According to HSE06 on r2SCAN geometries, Pmc21 MgZnO2 doped with 1.3×10^21 cm^-3 Si on Mg sites (6.25% substitution) (periodically doped ordered alloy, neutral impurities, r2SCAN cell parameters from before doping, excluding SOC) (remark: not checked against measurements) has a root-mean-square matrix element for electron scattering by dopants, multiplied by the cell volume, at wavevector transfer 0.74 Å⁻¹ and 1.26 eV from the band edge of 68 eV Å³. According to LAK on r2SCAN geometries, ZnSe (F-43m) with Cl replacing 1.56% of the Se atoms (3.4×10²⁰ cm⁻³) (periodic dopants in charge state q = 0, undoped lattice parameters from r2SCAN, w/o SOC) (remark: not checked against measurements) has a root-mean-square matrix element for electron scattering by dopants, multiplied by the cell volume, at wavevector transfer 0.48 Å⁻¹ and 0.94 eV from the band edge of 150 eV Å³. At the LAK on r2SCAN geometries level, MgZnO2 (Pmc21) with F on 3.12% of the O sites (1.3×10²¹ cm⁻³) (ordered alloy, periodic array of neutral dopants, site beside 2 Mg and 2 Zn, at the undoped r2SCAN lattice, site symmetry m, no spin-orbit coupling) (remark: not checked against measurements; another form is close in energy, and other methods may prefer it) shows a root-mean-square matrix element for electron scattering by dopants, multiplied by the cell volume, at wavevector transfer 0.74 Å⁻¹ and 1.26 eV from the band edge of 47 eV Å³. At the TASK on r2SCAN geometries level, wurtzite CdS (P63mc) with Cl on 1.39% of the S sites (2.8×10²⁰ cm⁻³) (periodic array of neutral dopants, at the undoped r2SCAN+rVV10 lattice, no spin-orbit coupling) (remark: not checked against measurements) shows a root-mean-square matrix element for electron scattering by dopants, multiplied by the cell volume, at wavevector transfer 0.31 Å⁻¹ and 0.46 eV from the band edge of 180 eV Å³.